{"compound": "Al2PAs", "space_group": "R3m", "system": "at p = 2 GPa", "method": "PBEsol", "directionally averaged hole effective mass (harmonic mean) [mₑ]": 0.285}
{"compound": "YSc2InN4", "space_group": "P2/m", "system": "+1% uniaxial deformation along [001], cell otherwise fixed", "method": "r2SCAN", "directionally averaged hole effective mass (harmonic mean) [mₑ]": 0.448, "strain energy [meV/atom]": 1.353, "tension-positive uniaxial stress [GPa]": 3.642}
{"compound": "MgMnSSe", "space_group": "Pmm2", "method": "LDA", "remark": "not the ground state", "directionally averaged hole effective mass (harmonic mean) [mₑ]": 0.395, "maximum spin magnetic moment on a single atom [μB]": 4.680}
{"compound": "bismuth tantalate", "space_group": "I41/a", "method": "WC", "directionally averaged hole effective mass (harmonic mean) [mₑ]": 1.418}
{"compound": "scotlandite (lead sulfite)", "system": "+2.25% isotropic strain within the (010) plane", "method": "LAK", "directionally averaged hole effective mass (harmonic mean) [mₑ]": 2.873}
{"compound": "CdZn4S5", "space_group": "I-4m2", "system": "+3% biaxial strain in the (110) plane, other dimensions held", "method": "PBE", "directionally averaged hole effective mass (harmonic mean) [mₑ]": 0.338, "strain energy [meV/atom]": 15.18, "average in-plane stress (tensile positive) [GPa]": 3.817}
{"compound": "WMoO6", "space_group": "P21/m", "system": "-2.4% uniaxial deformation along [010], cell otherwise fixed", "method": "rev-vdW-DF2", "directionally averaged hole effective mass (harmonic mean) [mₑ]": 1.716, "strain energy [meV/atom]": 7.209, "tension-positive uniaxial stress [GPa]": -7.082}
{"compound": "chalcostibite-type copper antimony diselenide", "system": "+1.5% isotropic strain within the (001) plane", "method": "PBEsol", "directionally averaged hole effective mass (harmonic mean) [mₑ]": 1.262}
{"compound": "CaCl2-type calcium bromide", "space_group": "Pnnm", "system": "ε_biax = +2.4% in the (100) plane, all other strains zero", "method": "PBEsol", "directionally averaged hole effective mass (harmonic mean) [mₑ]": 1.341, "strain energy [meV/atom]": 5.129, "average in-plane stress (tensile positive) [GPa]": 1.133}
{"compound": "GaInBN3", "space_group": "P3m1", "method": "r2SCAN", "directionally averaged hole effective mass (harmonic mean) [mₑ]": 0.471}
{"compound": "In2AlGaO6", "space_group": "R3", "method": "mBJ", "directionally averaged hole effective mass (harmonic mean) [mₑ]": 2.173}
{"compound": "InGaAl3P5", "space_group": "Imm2", "system": "+2.4% isotropic strain within the (010) plane", "method": "PBEsol", "directionally averaged hole effective mass (harmonic mean) [mₑ]": 0.297, "strain energy [meV/atom]": 12.27, "average in-plane stress (tensile positive) [GPa]": 3.810}
{"compound": "Al4TeSeS2", "space_group": "P3m1", "method": "optB88-vdW", "directionally averaged hole effective mass (harmonic mean) [mₑ]": 0.319}
{"compound": "SrZnF4", "space_group": "Cmc21", "method": "PBEsol", "remark": "doubtful", "directionally averaged hole effective mass (harmonic mean) [mₑ]": 2.369}
{"compound": "19H-silicon carbide", "system": "+2.25% isotropic strain within the (11-20) plane", "method": "GFN1-xTB (tight binding)", "directionally averaged hole effective mass (harmonic mean) [mₑ]": 1.117, "experimental value": "unstrained SiC (4H, P63mc): hole mass 1 m_e (300 K)"}
{"compound": "Zn4SSe2Te", "space_group": "Pmm2", "system": "uniaxial strain ε = +2% along [100]", "method": "PBEsol", "directionally averaged hole effective mass (harmonic mean) [mₑ]": 0.234, "strain energy [meV/atom]": 2.097, "tension-positive uniaxial stress [GPa]": 1.562}